{"compound": "wet-etch step in which H3PO4 in water breaks the Hf-O bond of the HfO2 cluster model HfF3-OHf(OH)3", "system": "extra explicit H2O: 3, etchant: 1 mol/L, path: alternative to lowest found, mechanism: metal binds incoming group first", "method": "PBE0-D3(BJ)/SMD//B3LYP-D4", "remark": "this method missed its lab check; the metal has fewer neighbors than in many solids, so may react far more easily than its film; the metal may hold too few waters; ωB97M-V's barriers on metals are below measured ones; forms with a further bridge, which can be much lower, were left out", "ΔG‡(25 °C, largest rise from reactants or any earlier minimum) [kJ/mol]": 46.2}
{"compound": "hydroxylated (0001) surface of wurtzite ZnO with 5.6 bridging OH groups per nm²", "system": "In atom (in C2H7InNO; bonded to O and N, and to 2 O of the surface) of the adsorbed product of the step O-In(NMe2)2* + H2O → O-In(NMe2)(OH)* + HNMe2 (earlier: In(NMe2)3 monomer binds at O-H and loses NMe2 as HNMe2), at a coverage of 0.92/nm²", "method": "PBEsol ΔSCF on r2SCAN+rVV10 geometries", "remark": "not checked against measurements; the slab has an unscreened polarization field; the product may have lower forms", "core-level In 3d5/2 binding-energy shift (relative to In bonded to 3 N in gaseous In(NMe2)3) [eV]": -2.66}
{"compound": "bilayer of GaSe-type Ga2SSe (Se-Ga-Ga-S from the bottom) on ZrS2 sliding from AbC AccA to AbC BaaB stacking", "system": "sites labeled bottom to top, uppercase for anions and lowercase for cations, strained to the same lattice parameter", "method": "r2SCAN+rVV10", "remark": "not checked against measurements; the shear stress is rough", "interlayer shear strength (τ_max) starting from AbC AccA stacking [MPa]": 338}
{"compound": "amorphous In-Zn oxide (In:Zn = 1:2)", "system": "O atom (bonded to 4 Zn; 3.42 Å from the defect) at an O vacancy (charge +2; the missing O was bonded to 2 In and 2 Zn; nearest metals In at 2.2 Å, Zn at 2.2 Å, In at 2.3 Å, Zn at 2.8 Å and Zn at 3.4 Å)", "method": "HSE06 on r2SCAN geometries", "remark": "such values missed their lab check; a learned potential made the glass", "electric quadrupole coupling constant C_Q of the O-17 nucleus [MHz]": -3.43}
{"compound": "amorphous multicomponent oxide with In, Ga and Zn cations in a mole ratio of 1:3:6", "system": "O atom (neighbours Ga at 1.84 Å (which has 4 O), Ga at 1.89 Å (4 O), Zn at 2.01 Å (5 O)), quenched, defect-free, sample ID 5", "method": "HSE06 ΔSCF on r2SCAN geometries", "remark": "not checked against measurements; a learned potential made the glass", "oxygen 1s core-level binding energy minus its mean value in the film without defects [eV]": 0.35}
{"compound": "zinc-blende ZnS", "space_group": "F-43m", "system": "P on S's site, charge +3, C1 symmetry, further mode above the host's phonon bands: the 3rd highest of 3 calculated, largest on an S with 4 Zn as neighbours", "method": "r2SCAN", "remark": "the defect has a further local mode, which wasn't calculated; the cell may be too small", "ν_harm [cm-1]": 385}
{"compound": "rock-salt magnesium oxide", "system": "B incorporated on the Mg sublattice paired with Ti incorporated on the Mg sublattice, charge +2, spin 1/2, about C1 symmetry, nucleus: O with 1 Ti at 2.01 Å and 4 Mg at 2.02 to 2.11 Å, 2.01 Å from the atom with the most spin", "method": "r2SCAN on HSE06 geometries", "CQ(¹⁷O) [MHz]": -0.98, "net spin within the atom's Voronoi cell [electrons]": 0.018}
{"compound": "MgZnSe2", "space_group": "P-4m2", "system": "Co on Mg's site, an ordered alloy", "method": "r2SCAN+rVV10", "Bader charge of the Co atom in charge state +1 [e]": 0.91, "Bader charge of the Co atom in charge state 0 [e]": 0.85, "Bader charge of the Co atom in charge state -1 [e]": 0.54}